formula & space group & system & functional & remark & result \\
\hline
Sc/Mo co-substituted ZrO2 (monoclinic, P21/c) with cation fractions of 6.25% and 3.12%, respectively & - & fully relaxed Zr29Sc2MoO64 supercell, one special quasi-random structure & HSE06 & - & ⟨ε^S⟩, static relative permittivity 19.9; lowest eigenvalue of the clamped static dielectric tensor 16.3; intermediate principal static dielectric constant (strain-clamped) 20.6; highest principal static k value at fixed strain 22.8 \\
reaction Al(MeCp)(CH3)2* → Al(CH3)2* + (MeCp)* on Al/Sc-terminated Al3Sc(111) & - & - & rev-vdW-DF2 & this method puts whole depositions too far uphill & reaction energy for separately adsorbed reactants and products -0.93 eV \\
gas-phase dissociation AgCl(CNMe) → Ag(CNMe) + Cl & - & CNMe: methyl isocyanide & PBE0-D3(BJ)//ωB97X-D3(BJ) & not checked against measurements & bond dissociation energy (BDE) at 0 K 4.50 eV \\
amorphous InGaZnO4 of low density (5.53 g/cm³) & - & O atom (bonded to 3 In at 2.04 to 2.19 Å), defect-free, quenched sample 3 & HSE06 on r²SCAN geometries & such values missed their lab check; a learned potential made the glass & ¹⁷O C_Q 5.20 MHz \\
Co on the Al site at the Σ3 (112)[1-10] symmetric tilt grain boundary of CsCl-type NiAl & - & solute coverage of 2.49 nm⁻² & LDA + Landauer transport & the same calculation in r2SCAN missed its lab check on pure metals' clean boundaries; the functionals differ widely on the added resistance; what a magnetic solute adds depends strongly on the functional; may not be converged & ΔγGB (specific resistance change from the clean GB) 0.181 fΩ m²; resistance-area product 0.454 fΩ m²; average reflection probability R 32.3 %; ballistic Landauer conductance per unit area 0.7115 ×10¹⁵ S/m² \\
amorphous GaZnO_x (Ga/Zn = 2/1) & - & O atom (bonded to 4 Ga; 3.69 Å from the defect) at an O vacancy (charge +2; the missing O was bonded to 3 Ga; nearest metals Ga at 2.0 Å, Ga at 2.2 Å, Ga at 2.4 Å, Zn at 3.1 Å and Ga at 3.1 Å) & HSE06 on r²SCAN geometries & such values missed their lab check; a learned potential made the glass & ¹⁷O C_Q 3.05 MHz \\
Pb2ZrTiO6 & R3m & Hf on Zr's site, with the pure elements as reservoirs & HSE06 & a hybrid suits this metal reservoir poorly; not checked against measurements & formation energy ΔEf with the Fermi level at the center of the bandgap -0.14 eV; stable charge state q at midgap EF 0.00 e; formation energy E_f of the defect with charge 0 for a Fermi level at the top of the valence band -0.14 eV \\
amorphous 1:4:1 indium-gallium-zinc oxide & - & O atom (bonded to 2 Ga and 1 Zn; 2.69 Å from the defect) at an O vacancy (charge +2; the missing O was bonded to 1 In and 2 Ga; nearest metals Ga at 1.7 Å, Ga at 2.1 Å, In at 2.8 Å, Zn at 3.0 Å and Ga at 3.4 Å) & r²SCAN & not checked against measurements; a learned potential made the glass; without the cell's charged background, about 0.2 eV higher per unit of positive charge; with the core hole its sign may differ & initial-state O 1s core-level shift (CLS) from the mean O binding energy in the defect-free film 0.71 eV; initial-state ΔBE(O 1s) vs. the same atom without the defect -0.03 eV \\
elementary step C2H2* → 2CH* on CoSi(100) (Co/Si-terminated) & - & - & harmonic transition-state theory on rev-vdW-DF2 & this method missed its lab check on barriers & log10(k1/s⁻¹), forward step, T = 200 °C -0.5; log10(k1/s⁻¹), forward step, T = 300 °C 1.9; log10(k1/s⁻¹), forward step, T = 400 °C 3.6; log10 of the reverse rate coefficient in s⁻¹ per surface site at 300 °C, for unit coverages of the reacting species 2.3; reactive sticking coefficient at 300 °C (log10) 0.0 \\
gaseous GeH3(SH)⁺ & - & doublet, cation of: (sulfanyl)germane & ωB97X-D3(BJ) & - & Hirshfeld charge of the germanium atom 0.46 e; Hirshfeld charge on each terminal H atom bonded to the central Ge 0.01 e; total Hirshfeld charge of the mercapto group 0.52 e; Hirshfeld Nα − Nβ for the Ge atom 0.03; Hirshfeld spin population ρ_spin of each single-atom H substituent on the central Ge 0.02; Hirshfeld spin population on the sulfanyl ligand 0.93 \\
amorphous Ga2O3 & - & O atom (bonded to 3 Ga at 1.86 to 1.90 Å), defect-free, quenched sample 4 & HSE06 on r²SCAN geometries & such values missed their lab check; a learned potential made the glass & ¹⁷O C_Q 6.30 MHz \\
attack of OH⁻ on Si(OH)3-OGa(OH)2(H2O) (a cluster representing gallium silicate) that breaks the Si–O bond in water & - & 3 added explicit waters, c(etchant) = 1 mol/L, along the associative path & r²SCAN-D4/SMD//B3LYP-D4 & this method missed its lab check; the change with temperature is unreliable; the metal has fewer neighbors than in many solids, so may react far more easily than its film; the metal may hold too few waters; forms with a further bridge, which can be much lower, were left out & lg(k/s⁻¹) per bond from Eyring theory at 80 °C and c(etchant) = 1 mol/L -1.7 \\
O vacancy with 2 N in place of 2 O beside it near the interface of amorphous Al2O3 on bixbyite In2O3(001) & - & 0.0 Å from interface 1, on the bixbyite In2O3 side & HISS & one site in one model; one charge is only metastable; the defect moves or rebonds away from this site; includes a wider rearrangement of the stack; the same calculation in HSE06 missed its lab check & +3/0 ionization level above the VBM of bixbyite In2O3 3.57 eV; +2/+1 ionization level above the VBM of bixbyite In2O3 4.70 eV \\
Co(0001) with adsorbed COH & - & - & rev-vdW-DF2 & - & net atoms-in-molecules (AIM) charge of the adsorbate -0.38 e; work function shift on adsorption at 1 adsorbate per 0.85 nm² -0.37 eV; top harmonic vibrational frequency of the adsorbed species 3539 cm-1 \\
indium-doped ZrO2, antipolar orthorhombic phase (Pbca), 12.5% of cation sites doped, 3.12% of oxygen sites vacant as compensation & - & fully relaxed Zr28In4O62 supercell, one special quasi-random structure & r²SCAN & not checked against measurements & E − E_Pca2_1 -4.7 meV per formula unit \\
Si vacancy on Ni/Si-terminated fluorite NiSi2(110) & - & unreconstructed surface & r²SCAN & this method missed its lab check on pure metals' adatoms; this ideal face wouldn't be stable in equilibrium & activation energy for migration along [-110] 1.13 eV; migration barrier across [-110] 1.30 eV \\